{"formula": "underdense amorphous InGaZnO4 of density 5.24 g/cm³", "case": "O atom (bonded to 1 In, 1 Ga and 1 Zn; to 2 In, 1 Ga and 1 Zn without the defect; 2.65 Å from the defect) at interstitial H (charge +1; as a hydroxyl; nearest metals Zn at 2.5 Å, Zn at 2.6 Å, Zn at 2.6 Å, In at 2.7 Å and In at 3.2 Å)", "xc": "r²SCAN", "remark": "not checked against measurements; a learned potential made the glass; includes a lasting rearrangement of the glass; without the cell's charged background, about 0.2 eV higher per unit of positive charge; with the core hole its sign may differ", "initial-state O 1s binding-energy shift (relative to its element's mean in the defect-free film) [eV]": -0.43, "initial-state O 1s binding-energy shift (relative to the same atom without the defect) [eV]": 0.07}